DFT results

[PBEsol] hexagonal ScRh6As4 (P-6m2), silicon dopant on an arsenic site (9-fold site), 1 in 12: energy of substitution = -1.28 eV
[mBEEF] Ir4Rh (R-3m), (10-11) surface, 9.3 Å film: work function Φ = 5.41 eV